Simulation summary

With HSE06, we obtain for the Mg–Hf complex (MgSi–HfSi) in β-Si3N4 (charge -1, spin 1/2, about Cs symmetry, nucleus: Mg with 4 N at 1.90 to 2.01 Å, part of the defect, 2.01 Å from the atom with the most spin) (remark: the isotropic part lacks core polarization) a principal ²⁵Mg hyperfine value (smallest in size) of 2.24 MHz, a principal ²⁵Mg hyperfine value (middle in size) of 2.82 MHz and a principal ²⁵Mg hyperfine value (largest in size) of 2.85 MHz.
Calculations on the Sn–Mg complex (SnSi–MgSi) in alpha-quartz SiO2 [P3_221, #154] (charge -1, spin 1/2, about C1 symmetry, nucleus: Mg with 4 O at 1.82 to 2.01 Å, part of the defect, 2.01 Å from the atom with the most spin) with HSE06 (remark: HSE06, which gave the structure, may spread the hole too far; the isotropic part lacks core polarization) yield a principal ²⁵Mg hyperfine value (smallest in size) of 3.39 MHz, a principal ²⁵Mg hyperfine value (middle in size) of 3.76 MHz and a principal ²⁵Mg hyperfine value (largest in size) of 4.01 MHz.
Calculations on the H–Na complex (H_{i}–Na_{Mg}) in periclase (MgO) (charge -1, spin 1/2, about C3v symmetry, nucleus: Mg with 1 H at 1.86 Å and 6 O at 2.09 to 2.19 Å, 1.86 Å from the atom with the most spin, mean of 3 alike) with HSE06 (remark: this charge is never the stable one; the isotropic part lacks core polarization) yield a principal ²⁵Mg hyperfine value (smallest in size) of 0.49 MHz, a principal ²⁵Mg hyperfine value (middle in size) of 2.99 MHz and a principal ²⁵Mg hyperfine value (largest in size) of 2.99 MHz.
Calculations on C on O's site next to Mg on Hf's site in HfZrO4 [Pc] (polar orthorhombic phase, Hf and Zr in alternate (001) planes, charge -1, spin 1/2, on the O site with 2 Hf and 1 Zr at a mean 2.11 Å, about C1 symmetry, nucleus: Mg with 6 O at 1.96 to 2.44 Å and 1 C at 2.33 Å, part of the defect, 2.33 Å from the atom with the most spin) with HSE06 (remark: the isotropic part lacks core polarization) yield a principal ²⁵Mg hyperfine value (smallest in size) of 1.57 MHz, a principal ²⁵Mg hyperfine value (middle in size) of 2.86 MHz and a principal ²⁵Mg hyperfine value (largest in size) of 3.15 MHz.